Computed values

At the r²SCAN+U level, TiCrLaO6 (P-31c) shows an E_above_hull of 115 meV per atom and a calculated density of 4.89 g cm⁻³.